| formula | symmetry | theory | result |
|---|---|---|---|
| monoclinic Pt₅B₂ | #15 | DFT-r2SCAN | mean Bader effective charge Q_B of Pt -0.18 e; mean Bader effective charge Q_B of B 0.44 e |
| tetragonal europous bromide | #85 | r2SCAN+rVV10 | mean Bader effective charge Q_B of Eu 1.55 e; mean Bader effective charge Q_B of Br -0.77 e |
| trigonal Cs₃Sn₂I₉ | #164 | r2SCAN+rVV10 | mean Bader effective charge Q_B of Cs 0.85 e; mean Bader effective charge Q_B of Sn 1.10 e; mean Bader effective charge Q_B of I -0.53 e |
| RbTlMgF6 | Imma | DFT-r2SCAN | mean Bader effective charge Q_B of Rb 0.94 e; mean Bader effective charge Q_B of Tl 1.95 e; mean Bader effective charge Q_B of Mg 1.79 e; mean Bader effective charge Q_B of F -0.78 e |